Calculations on the (11-20) surface of wurtzite (P63mc) GaN (bare, lowest termination found) with r2SCAN+rVV10 (remark: not checked against measurements) yield an E_surf of 2.19 J/m². With r2SCAN+rVV10, we obtain for the (110) surface of α-PbO2-type (Pbcn) GeO2 (with water at a chemical potential of -1.5 eV from a free molecule's energy at 0 K, lowest termination found) (remark: this method missed its lab check) an E_surf of 1.15 J/m².